Simulation summary

* Ta2AlC MAX phase (P63/mmc): HISS+SOC mean density of states in a window of roughly ±0.2 eV centred on E_F 0.284 states/eV per atom